Calculated properties

Task: estimate the r²SCAN+rVV10 result for a (121) slab of Mg₂GeSe₄ [I4̄].
Answer: surface energy 0.7 J/m2

Q: What does HSE06 give for Cu6Zn3Sn3Se4S8 [Cm]?
A: The volume is 21 Å³/atom.

Task: estimate the r2SCAN result for a neutral O vacancy in Ca2ZnIrO6 [P21/c].
Answer: change of the net moment by a vacancy 1.11 μB

Task: estimate the r²SCAN+rVV10, against HSE06's band edges result for N on S's site in HgCd2S3 [Cc].
Answer: defect's donor level, below the conduction-band bottom 1.09 eV, defect's acceptor level, above the valence-band top 0.43 eV and defect's deepest level, from the nearer band edge 0.43 eV

Task: estimate the r2SCAN result for a (201̄) slab of Mn₂NbS₆ [C2/m].
Answer: work function 5.5 eV

Task: estimate the r2SCAN result for Cu₃AsTe₄ [I4̄2m].
Answer: formation energy -0.1 eV/atom

Q: What does r2SCAN give for S in an interstitial position in Sc₈CN₃ [R3̄m]?
A: The binding energy of one added S atom is 4.17 eV, the volume that one added S atom takes up is 13.3 Å³ and the change of the cell's net moment with one S atom added is 0.00 μB.

Task: estimate the the study of doping limits (r²SCAN+rVV10, against HSE06's band edges) result for AgIn₂SbTe₂ [I4̄m2].
Answer: n-type doping limit below the conduction-band bottom -0.19 eV, p-type doping limit above the valence-band top 0.16 eV and higher doping limit 0.16 eV

Q: What does RPA on RPBE's orbitals, for r²SCAN's lowest face give for Y₂CuGe [Amm2]?
A: The surface energy by the RPA is 1.05 J/m².

Q: What does r²SCAN+rVV10 give for NaTaN₂ [R3̄m]?
A: The magnetic moment is 0.0 μB/atom.

Task: estimate the r²SCAN+U result for ordered W₀.₀₆₂₅Mo₁.₉₃₇₅O₃ [R3].
Answer: formation energy -1.9 eV/atom

Q: What does r²SCAN+rVV10 give for a (100) slab of ZnBeTe₂ [P4̄m2]?
A: The surface energy is 0.5 J/m2.

Task: estimate the r2SCAN result for Pr₂WN₄ [Fddd].
Answer: density 7.40 g/cm³ and energy above competing phases 26 meV/atom

Q: What does HSE06 give for CuGa₁₅Si₁₆O₄₈ [P31m]?
A: The calculated band gap is 1.8 eV.

Q: What does r²SCAN, against HSE06's band edges give for a Rb-on-Ba substitution in CaC2-type BaO₂?
A: The defect's acceptor level, above the valence-band top is 1.36 eV, the defect's deepest level, from the nearer band edge is 1.36 eV, the peak of the defect's emission is 1.22 eV and the defect's classical barrier to capture is 0.30 eV.

Q: What does r2SCAN give for a (101) slab of CaB₂C₂ [I4/mcm]?
A: The surface energy is 1.5 J/m2.

Task: estimate the the study of adsorption in HSE06 (starting from r²SCAN's structures) result for a (0001) slab of hexagonal ZnTiO₃.
Answer: adsorption energy of H2O by HSE06 -0.65 eV, adsorption energy of NH3 by HSE06 -0.74 eV and adsorption energy of H2O less that of NH3 by HSE06 0.09 eV

Task: estimate the r²SCAN+rVV10 result for LiAc₂Ge₃ [Fmmm].
Answer: elongation of the equilibrium shape 1.03, flatness of the equilibrium shape 1.04, mean surface energy of the equilibrium shape 1.03 J/m², formation energy of a 5 nm particle -0.588 eV per atom and sphericity of the equilibrium shape 0.95

Task: estimate the RPBE result for a (110) slab of ZrTaSb [I4/mmm] (slab: large).
Answer: adsorption energy of H by RPBE -1.208 eV

Q: What does r2SCAN give for a (310) slab of AgZnGaTe₃ [C222₁]?
A: The ionization potential is 5.3 eV.

Task: estimate the r2SCAN result for a (112) slab of Hf₂ZrAs [Cmcm].
Answer: work function 3.9 eV

Q: What does derived from HSE06, and from the study of self-trapping (r²SCAN+rVV10, with the carrier's self-interaction removed), with any spin-orbit correction give for Rb₃(SH)S [P2₁/c]?
A: The calculated band gap, with any spin-orbit shift, less the depth of the self-trapped hole's level is 1.80 eV.

Q: What does HSE06 give for Ba₇SnW₈N₂₄ [P1]?
A: The calculated band gap with spin-orbit coupling is 2.15 eV, the density is 7.11 g/cm³ and the energy above competing phases is 100 meV/atom.

Task: estimate the r²SCAN+rVV10 result for ZnGaSbTe [Pmn2₁] (elements: metals).
Answer: energy of the cheapest swap of two unlike atoms 0.50 eV